Simulation summary

formula, system, functional, remark, result
otherwise H-covered Si(001)-2×1, "band of the antisymmetric Ge-H stretch of GeH3 bonded to Ge (2 modes per cell) at the reacting site after the step GeH4(g) → GeH3* + H* (at the two atoms of one dimer (bare Si and bare Ge)), 2.4 nm² cell", PBEsol, not checked against measurements; the product may have lower forms, IR intensity per cell with the field normal to the surface 5.5 km/mol
amorphous SiO2 with 4.1 OH per nm², "band of the C-H stretch of CH2 bonded to C and N (the higher in wavenumber of 2 such; one mode per cell) at the reacting site before the step O-H* + O-Hf(NEtMe)3* → (O)2Hf(NEtMe)2* + HNEtMe (earlier: Hf(NEtMe)4 binds at O-H and loses NEtMe as HNEtMe), 1.5 nm² cell", PBEsol, "not checked against measurements; one small patch, and a learned potential made the glass; rough, from few k-points", "absolute IR intensity A per cell (E ∥ surface, both directions summed) 0.4 km/mol"